crystal & case & theory & remark & result \\
\hline
three-coordinated Ge defect (2 × Ge, 1 × O neighbors) near the interface of Ge(001) with GeO2 & 0.8 Å on the germanium side of interface no. 1 & r2SCAN & one site in one model; the same calculation in HSE06 failed its lab check on Si and SiC & trap energy ET − EV for the 0/-1 transition, referenced to the Ge valence band 0.05 eV \\
interstitial H near the interface of pseudomorphic Ge on Si(001) & 2.7 Å into the Si from interface 1, bonded to 1 Ge + 1 Si at charge +1, bonded to 1 Si at charge -1 & HISS & one site in one model; one charge is only metastable; the same calculation in HSE06 missed its lab check & trap energy ET − EV for the 0/-1 transition, referenced to the Ge valence band -0.30 eV \\
a Si dangling bond (backed by two O and one Ge) near the interface of SiO2 on Ge(001) & 1.1 Å into the amorphous SiO2 from interface 2 & TASK & one site in one model; one charge is only metastable; the same calculation in HSE06 missed its lab check & trap energy ET − EV for the +1/-1 transition, referenced to the Ge valence band 0.87 eV \\
three-coordinated Ge defect (2 × Ge, 1 × O neighbors) near the interface of Ge(001) with Al2O3 & 0.2 Å inside the Ge from interface 2, where its bottom (001) surface meets Al2O3 & r2SCAN & one site in one model; a metastable level in HSE06; the same calculation in HSE06 failed its lab check on Si and SiC & trap energy ET − EV for the +1/0 transition, referenced to the Ge valence band 0.06 eV \\
•Ge≡Ge3 defect near the HfO2/Ge(001) interface & 0.4 Å into the germanium from its upper (001) interface with HfO2 (interface 1) & HSE06 & one site in one model; this method failed its lab check on Si and SiC & trap energy ET − EV for the 0/-1 transition, referenced to the Ge valence band 0.08 eV \\